Simulation summary

* lithium beryllium nitride (LiBeN) (P2₁3, cubic): GGA-PBE density 2.12 g/cm³, energy above competing phases 46 meV/atom, cohesive energy 4.36 eV/atom
* Mn-Co compound MnCo₂ (P3̄m1, trigonal): r²SCAN volume 11.8 Å³ per atom